{"compound": "Pb₂TeO₆", "space_group": "No. 163", "method": "r²SCAN", "average atomic basin volume of lead from Bader analysis [Å^3]": 18.4, "average atomic basin volume of tellurium from Bader analysis [Å^3]": 8.8, "average atomic basin volume of oxygen from Bader analysis [Å^3]": 15.4}
{"compound": "SmMn₂Si₂", "space_group": "No. 139", "method": "r²SCAN", "average atomic basin volume of samarium from Bader analysis [Å^3]": 18.2, "average atomic basin volume of manganese from Bader analysis [Å^3]": 13.8, "average atomic basin volume of silicon from Bader analysis [Å^3]": 20.4}
{"compound": "Co(O2)F2", "space_group": "P2/c", "method": "r2SCAN+U+rVV10", "average atomic basin volume of cobalt from Bader analysis [Å^3]": 9.5, "average atomic basin volume of oxygen from Bader analysis [Å^3]": 15.3, "average atomic basin volume of fluorine from Bader analysis [Å^3]": 13.9}
{"compound": "Li₂Nb₂SeS₃", "space_group": "No. 156", "method": "r²SCAN", "average atomic basin volume of lithium from Bader analysis [Å^3]": 3.4, "average atomic basin volume of niobium from Bader analysis [Å^3]": 13.9, "average atomic basin volume of selenium from Bader analysis [Å^3]": 25.9, "average atomic basin volume of sulfur from Bader analysis [Å^3]": 23.7}
{"compound": "K₂NaTaTe₄", "space_group": "No. 121", "method": "r2SCAN+rVV10", "average atomic basin volume of potassium from Bader analysis [Å^3]": 22.7, "average atomic basin volume of sodium from Bader analysis [Å^3]": 11.2, "average atomic basin volume of tantalum from Bader analysis [Å^3]": 18.6, "average atomic basin volume of tellurium from Bader analysis [Å^3]": 52.0}
{"compound": "Y2Ni2Ga", "space_group": "Immm", "method": "r²SCAN", "average atomic basin volume of yttrium from Bader analysis [Å^3]": 16.0, "average atomic basin volume of nickel from Bader analysis [Å^3]": 19.1, "average atomic basin volume of gallium from Bader analysis [Å^3]": 21.5}
{"compound": "Pu₂Br₃Cl", "space_group": "No. 12", "method": "r2SCAN+U", "average atomic basin volume of plutonium from Bader analysis [Å^3]": 24.9, "average atomic basin volume of bromine from Bader analysis [Å^3]": 39.9, "average atomic basin volume of chlorine from Bader analysis [Å^3]": 28.8}
{"compound": "Mn₄Co₃Pt", "space_group": "No. 47", "method": "r²SCAN", "average atomic basin volume of manganese from Bader analysis [Å^3]": 10.5, "average atomic basin volume of cobalt from Bader analysis [Å^3]": 12.9, "average atomic basin volume of platinum from Bader analysis [Å^3]": 18.8}